compound	symmetry	system	functional	remark	result
HfMoN₂	P3m1, no. 156	same cell size and shape as TiMoN₂	RPBE+SOC	-	density of states within about 0.2 eV of the Fermi level 0.363 states/eV per atom; mean Fermi velocity 2.423 10⁵ m/s
LiAlO2	I41/amd	-	TPSS	-	hole mass (harmonic mean over directions) 1.355 m_e
KBiTi₂O₆	P4/mmm, no. 123	pressurized to 5 GPa	PET-OMat-S (machine-learned potential)	-	volume 11.8 Å³ per atom
VWS₂Se₂	-	freestanding sheet	PBE	-	density of states within about 0.2 eV of the Fermi level 0.582 states/eV per atom
LaO	Fm-3m	-	WC	without LO-TO splitting	top optical phonon 347 cm⁻¹
HfCoVSi₂	I4̄m2, no. 119	-	PBE	-	net moment 0.39 μB per atom
CoAuAg₂	Pmm2, no. 25	same cell size and shape as IrAuAg₂	LAK	-	net moment 0.48 μB per atom
Zr₂TiSnS₈	P2/m, no. 10	+1.5% [100] uniaxial strain	rSCAN	-	density of states within about 0.4 eV of the Fermi level 0.086 states/eV per atom
CoAg	Fdd2, no. 43	-	PBE	-	net moment 0.84 μB per atom
In2GaP3	Imm2	-0.8% uniaxial strain along [010]	PBEsol	-	longest distance from In to its first shell of neighbours 2.540 Å; mean transverse strain 0.211 %
B2 YAu	-	-	PBEsol	-	density of states within about 0.2 eV of the Fermi level 0.608 states/eV per atom; mean Fermi velocity 6.092 10⁵ m/s; shear modulus (Hill average) 32.61 GPa; Young's modulus (Hill average) 87.91 GPa; elastic constant C11 131.5 GPa; elastic constant C12 78.69 GPa
SnGe6Si	Pm	-	PBE	-	volume 24.9 Å³ per atom
Sn₂SSe	Pmm2, no. 25	-	revPBE	-	volume 28.2 Å³ per atom
PdPtS2	R3m	-	rev-vdW-DF2	without LO-TO splitting	top optical phonon 304 cm⁻¹
In₄NAs₃	Pmm2, no. 25	-	LDA	-	density of states within about 0.2 eV of the Fermi level 0.048 states/eV per atom
CaCu2GeSe4	I-4	-	PBEsol	doubtful: the gap is so narrow that the bands may be inverted	mean electron mass 0.07 electron masses
Sr₂GeMnO₆	P3̄m1, no. 164	pressurized to 1.5 GPa	PBEsol	not the ground state	volume 12.2 Å³ per atom
Rb3Na2Br5	I4/mmm	-	r²SCAN0	-	calculated band gap 6.05 eV
Nb₃Ru₆Co₂Ni	Pmm2, no. 25	pressurized to 12 GPa	PBE	-	lattice constant a 3.768 Å; lattice constant b 3.791 Å; lattice constant c 11.18 Å; density 11.04 g/cm³; mean distance to the nearest neighbour 2.628 Å; shortest distance from Ru to its first shell of neighbours 2.590 Å
cubic perovskite strontium zirconate	-	pressurized to 2.5 GPa	LDA	-	mean electron mass 0.47 electron masses
TlAg₂AsO₄	I4̄2m, no. 121	-	SevenNet-l3i5 (machine-learned potential)	-	volume 16.8 Å³ per atom
SiGe	Pmm2	+3% biaxial strain in the (001) plane	PET-MAD-S 1.6 (machine-learned potential)	-	lowest optical phonon at the zone centre (negative if imaginary) 76.04 cm⁻¹
SrFeCO₂	P4/mmm, no. 123	(110)-layered antiferromagnetic order	PBE	-	density of states within about 0.4 eV of the Fermi level 0.520 states/eV per atom; largest spin moment on one atom 1.575 μB; energy relative to the ferromagnetic start 147.4 meV per Fe atom
SbNbAs2Cl2	P3m1	-	SevenNet-l3i5 (machine-learned potential)	doubtful: it includes the strain energy of another functional's geometry	energy of formation -0.35 eV per atom